[HSE] B2 NiAl in Pm-3m, Sn substituting for Ni, 1 in 16: density of states within about 0.4 eV of the Fermi level = 0.263 states/eV per atom
[r2SCAN+SOC] Sc3Pt2Al intermetallic in No. 12, gallium replacing aluminum, 1 out of 6: density of states within about 0.4 eV of the Fermi level = 0.559 states/eV per atom
[GGA-PBEsol] palladium germanide Pd3Ge4 in No. 12: density of states within about 0.4 eV of the Fermi level = 0.372 states/eV per atom
[r2SCAN+D3(BJ)] hexagonal Sb2Te, selenium replacing tellurium (6-fold site), 1 out of 12 (remark: doubtful): density of states within about 0.4 eV of the Fermi level = 0.141 states/eV per atom
[r²SCAN] MgCu2Zn10 in P-1, neutral Mg-on-Cu antisite, 26-atom cell: density of states within about 0.4 eV of the Fermi level = 0.298 states/eV per atom
[GGA-PBEsol] lithium strontium niobium oxide Li3SrNb4O12 in No. 204, nitrogen replacing oxygen, 1 out of 24: density of states within about 0.4 eV of the Fermi level = 0.108 states/eV per atom
[HSE] La2Cu2Ga intermetallic in No. 12, neutral lanthanum monovacancy, 35 atoms/cell: density of states within about 0.4 eV of the Fermi level = 0.589 states/eV per atom
[r²SCAN] Ba6Ca2Ru4O17Cl in No. 12: density of states within about 0.4 eV of the Fermi level = 0.585 states/eV per atom
[r2SCAN+SOC] Ta4AlGe in I422: density of states within about 0.4 eV of the Fermi level = 0.543 states/eV per atom
[HSE] PtAuAl2 intermetallic in No. 14: density of states within about 0.4 eV of the Fermi level = 0.178 states/eV per atom
[HSE] TiNb3C2N2 in No. 139, neutral niobium monovacancy (next to 4 C and 2 N), 32 atoms/cell: density of states within about 0.4 eV of the Fermi level = 0.271 states/eV per atom
[HSE] tungsten diarsenide in No. 12: density of states within about 0.4 eV of the Fermi level = 0.258 states/eV per atom